Relaxed structures from a DFT study of interstitial O near the interface of amorphous Al2O3 on amorphous InGaZnO4

They can include metastable forms and reference structures, such as a clean host or a free molecule. Learned potentials proposed many of the starting structures, and made any amorphous part.

A periodic cell (Al52Ga20In20O159Zn20, charge -1, net moment 1 μB), relaxed in r2SCAN:
271
Lattice="11 0 0 0 11 0 0 0 25.6374" pbc="T T T"
O 7.573 9.509 0.201
O 0.34 9.918 0.212
Ga 8.291 3.711 0.291
O 5.616 7.145 0.426
In 2.54 3.932 0.474
Zn 3.553 0.511 0.715
Zn 6.942 0.254 0.781
In 9.445 9.184 0.937
Ga 5.659 5.286 1.042
O 8.882 5.336 1.017
In 10.919 6.158 1.078
In 3.574 7.518 1.115
O 1.436 7.687 1.081
O 5.872 3.249 1.173
O 3.811 5.378 1.266
O 9.082 2.704 1.649
O 0.351 0.971 1.731
O 3.091 2.207 1.655
Zn 10.988 2.904 1.692
O 3.267 9.81 1.653
Zn 1.389 9.518 1.921
O 0.891 4.54 2.131
O 9.879 7.647 2.235
O 5.733 0.288 2.375
O 8.689 10.654 2.404
Ga 5.706 2.127 2.574
O 6.324 5.577 2.834
Zn 8.379 5.724 2.865
Ga 10.283 0.307 3.06
O 4.316 7.692 3.107
Ga 2.772 2.046 3.455
Zn 8.789 2.876 3.549
O 0.253 9.722 3.511
In 4.18 9.876 3.559
O 7.087 2.087 3.81
O 0.963 6.759 3.82
O 4.531 2.699 3.905
Ga 1.266 4.91 3.95
Zn 4.96 4.732 3.981
O 8.402 7.38 3.984
Ga 10.469 7.924 3.997
O 2.821 0.401 4.225
O 1.427 2.999 4.214
In 7.317 10.917 4.164
O 9.28 4.57 4.28
Zn 2.883 7.095 4.335
In 6.118 7.366 4.342
O 10.002 1.45 4.473
O 3.132 5.117 4.5
O 5.934 9.427 4.56
Zn 1.459 10.178 5.013
O 2.86 8.876 5.104
Ga 5.686 2.463 5.501
O 6.145 4.255 5.537
O 8.667 10.059 5.55
Zn 0.133 2.964 5.673
O 10.585 8.162 5.825
O 0.859 4.922 5.918
O 6.569 0.948 5.973
O 4.7 6.806 5.988
O 7.351 6.788 5.953
In 8.362 4.936 6.081
In 2.805 4.166 6.436
In 9.699 0.582 6.456
O 4.114 2.403 6.603
Zn 0.316 6.575 6.725
O 0.758 10.797 6.734
In 8.662 8.253 6.765
In 3.793 8.368 6.928
O 9.694 2.692 6.997
Zn 2.716 0.982 7.055
O 1.494 2.578 7.163
Zn 5.686 5.549 7.25
O 4.108 10.461 7.309
O 9.528 6.246 7.498
O 1.714 7.75 7.629
In 6.318 10.881 7.701
O 7.399 4.421 7.861
Ga 0.76 9.344 7.894
O 7.073 8.949 7.977
O 4.044 4.583 8.072
O 8.427 0.473 8.152
In 8.067 2.566 8.543
Ga 4.399 2.751 8.549
O 6.048 1.886 8.667
O 10.073 9.063 8.652
In 0.242 3.076 8.797
O 4.145 8.397 9.04
O 3.272 1.23 9.115
Zn 8.535 5.512 9.063
O 5.907 6.207 9.183
Ga 3.818 10.292 9.219
O 1.897 9.825 9.354
O 10.898 1.168 9.594
Zn 2.239 7.685 9.604
O 9.435 3.791 9.665
In 6.245 8.201 9.718
O 5.589 10.458 9.902
O 1.727 3.908 9.983
In 9.33 10.912 9.978
Zn 1.602 0.572 10.145
Ga 4.671 5.313 10.2
Ga 9.974 7.894 10.163
O 8.319 7.054 10.259
O 4.558 3.436 10.374
O 0.504 6.965 10.414
Zn 6.067 1.331 10.589
O 8.036 1.479 10.623
O 3.2 6.427 10.729
Ga 2.903 3.01 11.184
O 9.768 9.378 11.319
In 1.263 5.354 11.576
O 2.196 1.412 11.734
In 9.214 2.815 11.703
O 3.378 9.342 11.843
O 5.451 5.921 11.93
Zn 7.522 6.245 11.964
Ga 4.23 7.492 11.967
O 5.897 8.488 11.955
O 10.991 3.682 12.16
O 5.202 1.254 12.284
Zn 5.011 10.343 12.333
O 8.173 4.515 12.402
O 2.864 4.248 12.52
O 10.173 1.122 12.833
Ga 1.003 1.279 13.121
Ga 9.82 8.911 13.111
O 8.315 7.736 13.208
Zn 4.388 4.917 13.397
O 0.578 8.255 13.433
Ga 2.311 9.112 13.351
O 3.302 7.315 13.515
Ga 5.941 2.058 13.723
O 0.624 5.582 13.652
O 7.801 2.184 13.814
Ga 6.71 8.439 13.761
Al 0.05 3.968 13.905
O 5.905 3.871 14.012
O 6.273 10.194 14.041
O 1.563 10.75 13.967
Al 7.802 4.051 14.062
O 1.067 2.612 14.363
O 9.53 9.913 14.6
Al 0.69 6.952 14.661
In 9.326 1.046 14.816
O 9.525 3.822 14.834
O 7.515 5.561 15.039
O 3.148 9.207 15.11
O 5.777 7.593 15.21
Al 3.693 7.488 15.339
O 5.345 1.445 15.404
O 4.176 5.684 15.367
O 10.242 7.204 15.614
O 2.021 6.753 15.748
Al 2 10.412 15.717
Al 6.21 10.914 15.655
Al 5.877 5.645 15.826
O 3.115 3.405 15.9
Al 1.452 2.528 16.131
Al 8.677 6.467 16.07
Al 9.873 8.946 16.06
O 7.852 0.261 16.222
Al 2.535 5.064 16.166
O 2.288 0.997 16.33
O 10.588 1.858 16.446
O 0.749 4.263 16.4
O 8.228 8.225 16.364
O 0.506 9.62 16.41
Al 4.62 2.724 16.474
Al 9.89 3.56 16.674
O 5.787 4.062 16.791
O 5.561 9.736 16.771
Al 6.54 8.205 16.923
O 8.118 2.746 17.188
O 8.955 5.102 17.188
O 4.029 7.657 17.329
O 6.692 6.37 17.358
Al 7.337 4.248 17.614
O 2.752 10.128 17.673
Al 7.915 1.106 17.778
O 2.647 5.239 17.938
Al 4.246 9.319 17.869
O 4.311 1.889 17.982
O 1.572 2.533 18.125
Al 1.034 9.528 18.131
Al 2.651 1.017 18.194
O 10.304 3.457 18.521
Al 1.164 4.311 18.51
Al 2.883 6.883 18.467
O 1.457 7.896 18.632
O 10.244 9.041 18.599
O 6.508 0.508 18.66
O 9.353 0.761 18.738
Al 10.908 1.764 18.671
O 6.791 8.488 18.697
O 0.896 0.177 18.838
O 0.117 5.717 18.855
Al 7.233 6.791 19.123
Al 9.476 4.995 19.224
O 7.526 4.635 19.32
O 8.96 6.788 19.336
Al 10.725 7.386 19.284
Al 5.125 1.424 19.52
O 4.599 9.425 19.601
Al 9.499 10.26 19.658
Al 6.38 9.909 19.811
O 3.354 0.812 19.952
O 3.579 6.719 20.099
O 1.85 4.25 20.327
O 6.059 6.306 20.352
O 0.43 1.882 20.473
O 6.003 2.759 20.454
O 8.012 10.137 20.503
Al 0.981 0.18 20.725
Al 6.232 4.548 20.744
O 1.998 9.702 20.789
O 5.657 0.322 20.94
O 9.799 4.672 20.953
O 0.107 7.42 21.02
Al 3.729 10.293 20.982
Al 2.96 5.406 21.081
O 10.437 10.371 21.102
Al 5.002 7.494 21.167
Al 1.295 2.995 21.447
O 6.273 8.739 21.492
O 4.401 4.505 21.646
Al 6.645 1.639 21.789
Al 0.088 5.737 21.824
Al 1.657 8.154 21.752
O 3.631 8.461 21.991
Al 7.641 9.628 22.145
O 8.285 2.335 22.235
O 1.875 6.286 22.173
O 7.201 4.813 22.291
Al 8.891 4.175 22.403
O 1.023 0.427 22.544
O 2.678 2.431 22.473
O 0.472 3.969 22.641
O 3.891 10.946 22.779
Al 4.152 3.28 22.886
Al 10.636 10.226 22.881
O 5.129 6.708 23.037
O 9.094 9.064 22.997
O 7.115 0.133 23.062
O 5.602 2.275 23.131
O 9.784 5.899 23.084
Al 2.484 0.844 23.307
O 0.812 8.851 23.256
Al 6.542 5.804 23.61
Al 4.17 8.096 23.618
Al 9.291 7.435 23.73
Al 5.402 10.964 23.732
Al 8.656 1.641 23.847
O 10.007 0.516 24.202
O 9.318 3.515 24.198
O 7.573 7.17 24.155
O 5.414 9.226 24.237
Al 0.095 3.916 24.326
O 4.05 3.468 24.647
O 2.886 8.057 24.755
O 2.177 0.57 24.977
Al 5.71 2.675 25.029
O 6.562 4.628 24.992
Al 1.089 8.389 24.988
O 10.311 7.676 25.146
O 7.507 1.989 25.19
O 0.99 5.158 25.163
Al 6.585 8.265 25.161
O 5.217 0.841 25.283
O 0.606 2.591 25.366
Al 0.471 0.756 25.517

A periodic cell (Al52Ga20In20O159Zn20), relaxed in r2SCAN:
271
Lattice="11 0 0 0 11 0 0 0 25.6374" pbc="T T T"
O 7.568 9.489 0.186
O 0.291 9.898 0.203
Ga 8.258 3.711 0.273
In 2.534 3.922 0.531
Zn 6.873 0.221 0.673
Zn 3.53 0.564 0.698
O 5.713 7.182 0.65
Ga 5.634 5.278 1.049
O 8.975 5.309 0.972
In 3.579 7.524 1.047
In 9.417 9.124 0.996
In 10.973 6.129 1.147
O 1.402 7.696 1.099
O 5.844 3.217 1.189
O 3.8 5.398 1.25
O 9.01 2.673 1.619
Zn 10.925 2.836 1.597
O 3.318 9.835 1.594
O 0.326 0.921 1.724
O 3.04 2.197 1.687
Zn 1.452 9.585 1.83
O 0.819 4.411 2.179
O 5.803 0.278 2.334
O 9.643 7.56 2.404
O 8.799 10.517 2.535
Ga 5.893 2.092 2.593
Zn 8.316 5.943 2.634
O 6.371 5.6 2.827
Ga 10.398 0.19 3.131
O 4.202 7.705 3.064
Ga 2.9 2.063 3.502
Zn 8.963 2.751 3.537
O 0.408 9.614 3.482
In 4.199 9.889 3.508
O 0.916 6.595 3.68
O 7.263 1.997 3.829
O 4.692 2.65 3.915
Ga 10.61 7.885 3.971
Zn 5.155 4.648 4.074
Ga 0.765 4.764 4.069
O 2.855 0.379 4.24
Zn 2.758 6.981 4.21
In 7.409 10.839 4.215
In 5.896 7.323 4.276
O 1.749 3.123 4.422
O 9.983 4.049 4.497
O 5.953 9.397 4.462
O 10.195 1.275 4.583
O 8.717 6.197 4.554
O 3.511 5.288 4.722
O 7.939 7.412 4.87
O 2.931 8.731 5.119
Zn 1.546 10.069 5.061
Ga 5.794 2.394 5.549
O 6.459 4.139 5.51
Zn 0.216 2.7 5.642
O 8.729 10.079 5.679
O 10.68 8.15 5.76
O 6.649 0.87 6.008
O 0.951 5.008 6.026
In 8.622 4.637 6.086
O 5.306 6.91 6.244
In 2.835 4.111 6.327
O 4.182 2.36 6.566
In 9.775 0.512 6.694
Zn 0.344 6.613 6.786
In 8.768 8.27 6.786
O 0.863 10.748 6.758
In 3.916 8.269 6.924
Zn 2.8 0.923 7.015
O 9.657 2.681 7.039
O 1.518 2.524 7.158
O 4.181 10.378 7.307
Zn 5.767 5.388 7.385
O 9.419 6.252 7.374
O 1.812 7.711 7.641
In 6.414 10.83 7.761
O 7.469 4.413 7.856
O 7.087 8.84 7.915
Ga 0.871 9.311 7.935
O 4.073 4.534 8.03
O 8.474 0.421 8.386
Ga 4.4 2.731 8.521
O 10.168 8.915 8.531
O 6.06 1.886 8.646
In 8.08 2.556 8.618
In 0.278 3.121 8.758
O 3.328 1.191 9.058
Zn 8.52 5.561 9.054
O 4.212 8.32 9.058
Ga 3.873 10.219 9.207
O 5.996 6.107 9.311
O 10.932 1.146 9.416
O 1.969 9.793 9.39
Zn 2.285 7.599 9.6
O 9.496 3.868 9.663
In 6.301 8.155 9.704
O 5.64 10.431 9.902
Zn 1.648 0.613 10.001
O 1.704 3.933 10.017
Ga 10.011 7.938 10.127
Ga 4.708 5.273 10.299
O 8.352 7.09 10.258
In 9.398 0.194 10.408
O 4.545 3.401 10.391
O 0.515 6.96 10.419
Zn 5.995 1.383 10.57
O 7.95 1.713 10.685
O 3.218 6.376 10.762
Ga 2.88 3.029 11.198
O 9.765 9.377 11.311
O 2.18 1.405 11.645
In 1.219 5.351 11.625
In 9.198 3.031 11.707
O 3.412 9.317 11.81
O 5.434 5.903 12.018
Zn 7.504 6.34 11.973
Ga 4.234 7.477 11.979
O 5.924 8.45 11.973
O 5.18 1.221 12.275
O 0.013 3.654 12.295
Zn 5.037 10.313 12.299
O 8.13 4.625 12.449
O 10.094 1.012 12.488
O 2.817 4.213 12.581
Ga 0.903 1.252 12.935
Ga 9.809 8.931 13.112
O 8.315 7.766 13.251
Ga 2.294 9.105 13.282
Zn 4.37 4.871 13.418
O 0.548 8.274 13.422
O 3.245 7.334 13.499
O 0.551 5.622 13.648
Ga 5.953 2.012 13.696
O 7.815 2.186 13.76
Ga 6.698 8.45 13.791
O 1.511 10.747 13.832
O 5.886 3.819 14.019
Al 0.069 3.993 14.096
Al 7.742 4.076 14.076
O 6.269 10.204 14.055
O 0.815 2.379 14.348
O 9.517 9.979 14.586
Al 0.64 6.992 14.659
In 9.328 1.091 14.766
O 9.422 3.807 14.854
O 7.454 5.592 15.05
O 3.097 9.239 15.078
O 5.721 7.612 15.22
O 4.12 5.691 15.331
Al 3.636 7.512 15.31
O 5.335 1.45 15.386
O 10.205 7.265 15.631
Al 1.92 10.453 15.573
O 1.973 6.773 15.745
Al 6.195 10.927 15.667
O 3.058 3.378 15.783
Al 5.814 5.704 15.828
O 0.678 4.248 16.008
Al 8.64 6.508 16.045
Al 1.389 2.498 16.067
Al 2.458 5.038 16.055
Al 9.82 9.009 16.083
O 7.839 0.312 16.216
O 2.237 0.983 16.289
O 8.166 8.267 16.332
O 0.475 9.685 16.347
Al 4.588 2.761 16.396
O 10.505 1.869 16.505
Al 9.781 3.567 16.672
O 5.724 4.111 16.774
O 5.525 9.753 16.787
Al 6.502 8.223 16.93
O 8.052 2.819 17.238
O 8.918 5.154 17.191
O 3.953 7.667 17.28
O 6.639 6.398 17.369
Al 7.26 4.338 17.62
O 2.735 10.175 17.72
Al 7.885 1.157 17.768
O 2.511 5.199 17.831
Al 4.186 9.313 17.841
O 4.278 1.943 17.915
O 1.53 2.583 18.036
Al 2.627 1.05 18.132
Al 0.997 9.597 18.055
Al 2.717 6.871 18.307
O 10.314 3.522 18.484
O 1.362 7.955 18.535
O 10.167 9.104 18.505
O 6.467 0.54 18.634
Al 10.868 1.789 18.617
Al 1.151 4.302 18.638
O 6.739 8.507 18.708
O 0.852 0.211 18.813
O 9.301 0.822 18.759
O 0.116 5.752 18.868
Al 7.196 6.793 19.146
Al 9.451 5.056 19.197
Al 10.69 7.445 19.246
O 7.458 4.752 19.328
O 8.937 6.844 19.315
Al 5.101 1.523 19.459
O 4.547 9.349 19.626
Al 9.466 10.299 19.635
Al 6.371 9.977 19.784
O 3.323 0.903 19.882
O 3.442 6.738 19.924
O 1.869 4.242 20.335
O 5.935 6.394 20.342
O 0.435 1.922 20.429
O 5.97 2.812 20.439
O 7.983 10.175 20.501
Al 0.962 0.205 20.701
Al 4.831 7.769 20.725
Al 6.139 4.629 20.781
O 2.058 9.764 20.83
O 5.556 0.361 20.869
O 9.764 4.707 20.922
Al 3.744 10.482 20.934
Al 2.94 5.478 21.048
O 0.1 7.479 20.976
O 10.438 10.361 21.061
Al 1.286 2.997 21.468
O 6.187 8.782 21.453
O 4.364 4.578 21.638
Al 1.655 8.175 21.75
Al 6.576 1.668 21.805
Al 0.045 5.783 21.795
O 3.602 8.238 21.989
O 1.811 6.281 22.143
Al 7.579 9.616 22.129
O 8.247 2.334 22.224
O 7.181 4.853 22.288
Al 8.866 4.187 22.373
O 0.987 0.473 22.521
O 2.678 2.458 22.492
O 0.42 3.971 22.625
O 3.853 10.93 22.747
Al 4.12 3.376 22.925
Al 10.598 10.234 22.852
O 6.979 0.108 23.002
O 9.049 9.067 22.972
O 5.589 2.401 23.119
O 9.772 5.93 23.068
O 0.764 8.859 23.246
Al 2.457 0.856 23.301
O 5.021 6.441 23.598
Al 4.143 7.912 23.613
Al 6.57 5.751 23.698
Al 9.273 7.451 23.747
Al 5.335 10.831 23.732
Al 8.673 1.694 23.843
O 9.974 0.508 24.168
O 9.293 3.522 24.179
O 7.576 7.152 24.186
O 5.358 9.123 24.235
Al 0.08 3.918 24.32
O 4.029 3.455 24.697
O 2.83 8.064 24.741
O 2.143 0.546 24.964
Al 5.688 2.64 25.02
Al 1.043 8.382 24.98
O 6.652 4.586 25.076
O 5.171 0.809 25.219
O 7.48 1.945 25.16
O 0.994 5.121 25.201
O 10.279 7.657 25.191
Al 6.555 8.216 25.184
O 0.546 2.549 25.327
Al 0.429 0.723 25.489

A periodic cell (Al52Ga20In20O159Zn20), relaxed in r2SCAN:
271
Lattice="11 0 0 0 11 0 0 0 25.6374" pbc="T T T"
O 7.587 9.507 0.194
O 0.337 9.923 0.238
Ga 8.288 3.712 0.309
In 2.567 3.935 0.505
Zn 6.904 0.241 0.694
Zn 3.557 0.515 0.692
O 5.752 7.18 0.682
In 3.611 7.516 1.046
In 9.445 9.163 0.976
Ga 5.688 5.281 1.095
O 8.972 5.301 1.054
In 10.969 6.166 1.119
O 1.464 7.689 1.085
O 5.875 3.218 1.198
O 3.843 5.385 1.284
O 3.096 2.19 1.649
O 9.053 2.662 1.65
O 3.313 9.803 1.607
Zn 10.958 2.893 1.661
O 0.379 0.972 1.765
Zn 1.441 9.519 1.902
O 0.921 4.474 2.166
O 5.758 0.268 2.322
O 9.876 7.628 2.277
O 8.794 10.581 2.526
Ga 5.784 2.085 2.589
O 6.361 5.534 2.922
Zn 8.443 5.63 2.876
Ga 10.388 0.268 3.135
O 4.255 7.688 3.079
Ga 2.84 1.992 3.442
O 0.368 9.681 3.54
In 4.274 9.876 3.486
Zn 8.835 2.771 3.562
O 0.968 6.698 3.769
O 7.132 1.998 3.858
O 4.592 2.66 3.912
Ga 1.317 4.862 3.965
Ga 10.543 7.912 4.002
Zn 4.986 4.657 4.066
O 8.517 7.241 4.108
O 2.897 0.338 4.191
Zn 2.801 7.132 4.249
In 6.009 7.3 4.236
In 7.438 10.854 4.229
O 1.623 2.989 4.342
O 9.299 4.471 4.292
O 6.047 9.346 4.424
O 10.095 1.411 4.559
O 3.186 5.19 4.568
Zn 1.579 10.115 5.035
O 2.989 8.817 5.15
O 7.802 6.894 5.394
Ga 5.723 2.357 5.523
Zn 0.118 2.883 5.642
O 6.216 4.158 5.584
O 8.771 10.059 5.676
O 10.69 8.121 5.83
O 0.819 4.852 5.893
O 6.606 0.845 6.01
In 8.391 4.805 6.093
O 5.085 6.783 6.105
In 2.768 4.017 6.362
O 4.113 2.292 6.569
In 9.792 0.54 6.672
Zn 0.335 6.502 6.723
O 0.868 10.729 6.751
In 3.929 8.258 6.944
In 8.8 8.274 6.865
O 9.644 2.682 7.026
Zn 2.732 0.875 7.06
O 1.458 2.499 7.169
O 4.186 10.358 7.337
Zn 5.654 5.36 7.371
O 9.478 6.201 7.446
O 1.806 7.62 7.609
In 6.389 10.811 7.767
O 7.41 4.423 7.889
O 7.043 8.802 7.9
Ga 0.846 9.223 7.855
O 3.979 4.486 8.011
O 8.455 0.408 8.355
Ga 4.364 2.692 8.521
O 6.033 1.87 8.644
In 8.051 2.543 8.589
O 10.155 8.915 8.556
In 0.242 3.083 8.786
O 3.294 1.156 9.079
Zn 8.546 5.517 9.082
O 4.195 8.296 9.074
Ga 3.854 10.189 9.228
O 5.909 6.095 9.278
O 1.94 9.734 9.335
O 10.912 1.107 9.422
Zn 2.255 7.565 9.583
O 9.458 3.818 9.679
In 6.284 8.124 9.711
O 5.628 10.411 9.915
Zn 1.612 0.527 10.013
O 1.679 3.908 10.019
Ga 9.993 7.913 10.137
Ga 4.683 5.256 10.334
O 8.32 7.071 10.254
In 9.364 0.157 10.377
O 4.519 3.385 10.376
O 0.489 6.929 10.416
Zn 5.981 1.365 10.57
O 7.932 1.676 10.673
O 3.188 6.364 10.775
Ga 2.858 2.993 11.189
O 9.745 9.359 11.311
O 2.145 1.374 11.632
In 1.207 5.326 11.623
In 9.167 2.985 11.73
O 3.396 9.32 11.8
O 5.419 5.895 12.022
Zn 7.498 6.331 11.992
Ga 4.214 7.474 11.977
O 5.907 8.439 11.979
O 5.161 1.22 12.276
O 10.982 3.646 12.294
Zn 5.031 10.308 12.296
O 8.117 4.611 12.446
O 10.079 0.994 12.507
O 2.818 4.186 12.566
Ga 0.889 1.237 12.945
Ga 9.804 8.927 13.116
O 8.306 7.763 13.251
Ga 2.29 9.106 13.287
Zn 4.352 4.855 13.431
O 0.545 8.268 13.414
O 3.24 7.339 13.503
O 0.562 5.612 13.645
Ga 5.944 2.009 13.694
O 7.809 2.182 13.748
Ga 6.69 8.449 13.793
O 1.507 10.742 13.846
O 5.881 3.815 14.023
Al 0.065 3.986 14.092
Al 7.737 4.072 14.079
O 6.267 10.206 14.053
O 0.835 2.386 14.34
O 9.519 9.972 14.59
Al 0.645 6.985 14.652
In 9.325 1.086 14.767
O 9.419 3.797 14.852
O 7.456 5.592 15.048
O 3.106 9.241 15.078
O 5.726 7.613 15.226
O 4.124 5.693 15.331
Al 3.638 7.514 15.314
O 5.337 1.45 15.388
O 10.209 7.259 15.621
Al 1.931 10.451 15.588
O 1.975 6.774 15.743
Al 6.198 10.928 15.668
O 3.066 3.383 15.784
Al 5.818 5.708 15.835
O 0.678 4.248 16.005
Al 8.644 6.507 16.046
Al 1.396 2.499 16.064
Al 2.457 5.04 16.059
Al 9.832 9.002 16.081
O 7.841 0.316 16.214
O 2.248 0.987 16.29
O 8.178 8.266 16.338
Al 4.595 2.765 16.4
O 0.483 9.68 16.354
O 10.514 1.869 16.498
Al 9.792 3.568 16.671
O 5.734 4.115 16.778
O 5.535 9.753 16.789
Al 6.515 8.226 16.936
O 8.062 2.819 17.238
O 8.928 5.154 17.188
O 3.96 7.668 17.28
O 6.651 6.4 17.371
Al 7.272 4.338 17.625
O 2.744 10.175 17.714
Al 7.897 1.157 17.77
O 2.518 5.201 17.833
Al 4.195 9.313 17.845
O 4.291 1.948 17.921
O 1.541 2.587 18.034
Al 2.639 1.054 18.135
Al 1.006 9.596 18.064
Al 2.73 6.87 18.315
O 10.324 3.524 18.483
O 1.378 7.955 18.544
O 10.185 9.106 18.522
O 6.481 0.541 18.634
Al 10.882 1.793 18.622
Al 1.164 4.302 18.649
O 6.755 8.509 18.712
O 0.869 0.215 18.814
O 9.317 0.824 18.757
O 0.131 5.754 18.878
Al 9.466 5.056 19.204
Al 7.215 6.796 19.15
O 7.477 4.754 19.331
O 8.954 6.845 19.32
Al 10.706 7.448 19.26
Al 5.118 1.527 19.465
O 4.563 9.352 19.626
Al 9.486 10.307 19.645
Al 6.388 9.98 19.788
O 3.336 0.904 19.886
O 3.465 6.737 19.925
O 1.888 4.244 20.343
O 5.958 6.397 20.347
O 0.455 1.931 20.424
O 5.995 2.813 20.447
O 8 10.184 20.503
Al 0.987 0.215 20.702
Al 4.853 7.772 20.724
Al 6.163 4.632 20.792
O 2.078 9.769 20.833
O 5.571 0.364 20.871
O 9.786 4.706 20.927
Al 3.765 10.484 20.94
O 0.117 7.486 20.99
Al 2.961 5.481 21.053
O 10.459 10.378 21.069
Al 1.305 2.995 21.477
O 6.209 8.787 21.452
O 4.389 4.586 21.638
Al 6.605 1.669 21.816
Al 0.067 5.784 21.8
Al 1.676 8.186 21.76
O 3.628 8.241 21.988
O 1.832 6.285 22.146
Al 7.601 9.623 22.131
O 8.277 2.341 22.243
O 7.204 4.857 22.299
Al 8.892 4.197 22.386
O 1.012 0.503 22.515
O 2.709 2.468 22.494
O 0.435 3.966 22.636
O 3.878 10.932 22.755
Al 4.153 3.384 22.924
Al 10.627 10.257 22.861
O 6.996 0.112 23
O 9.074 9.081 22.971
O 5.621 2.412 23.124
O 9.784 5.931 23.066
O 0.807 8.895 23.25
Al 2.484 0.866 23.302
O 5.054 6.445 23.61
Al 4.181 7.918 23.611
Al 6.602 5.753 23.718
Al 9.301 7.463 23.738
Al 5.362 10.831 23.741
Al 8.711 1.713 23.865
O 10.011 0.524 24.189
O 9.319 3.532 24.204
O 7.609 7.158 24.201
O 5.395 9.122 24.245
Al 0.104 3.922 24.334
O 4.063 3.473 24.692
O 2.869 8.078 24.731
O 2.169 0.566 24.964
Al 5.718 2.652 25.025
Al 1.088 8.409 24.985
O 6.685 4.588 25.096
O 5.198 0.816 25.221
O 7.51 1.948 25.18
O 1.01 5.141 25.194
O 10.33 7.683 25.153
Al 6.587 8.216 25.206
O 0.578 2.577 25.369
Al 0.473 0.748 25.532
